Li3InMn4Sn4 [No. 107]
functional: PBEsol
total magnetic moment per atom: 0.78 μ_B/atom

BaBi [No. 187]
functional: HSE06
remark: doubtful: so small a gap may close between the k-points
computed Eg: 0.03 eV